At the SevenNet-0 (machine-learned potential) level, TaW2Mo [P2/m, monoclinic] (-2% uniaxial strain along [010]) shows an energy relative to the unstrained cell of 3.456 meV/atom and a uniaxial stress, positive in tension of -3.374 GPa.

At the MACE-MPA-0 (machine-learned potential) level, Sr2BiNbO6 [P4/mmm, tetragonal] shows a volume of 15.6 Å³/atom.

According to PBEsol, InGaAl2N4 [Cm] (+2.4% uniaxial strain along [010]) has a longest distance from Ga to its first shell of neighbours of 2.013 Å and a mean transverse strain of -0.639 %.

At the HSE06@PBE level, InBr3 [R-3c, rhombohedral] shows a calculated band gap of 2.01 eV.

According to PBEsol, Ni3Sb [Pm-3m, cubic] has a lowest optical phonon at the zone centre (negative if imaginary) of 149.6 cm⁻¹.

According to PBE, SrHgBi [P63/mmc, hexagonal] has a density of 8.279 g/cm³, a mean distance to the nearest neighbour of 3.274 Å, a lattice constant a of 5.316 Å, a lattice constant c of 8.151 Å and a mean distance from the Hg site to its 3 nearest neighbours of 3.069 Å.

According to LDA, GaAl3As3Sb [R3m] has a volume of 23.8 Å³/atom.

At the HSE06 level, cubic SrTiO3 [Pm-3m] (+3% biaxial strain in the (001) plane, other dimensions held) shows a calculated band gap of 3.09 eV. When unstrained SrTiO3 (perovskite, Pm-3m) is measured, the band gap is 3.3 eV.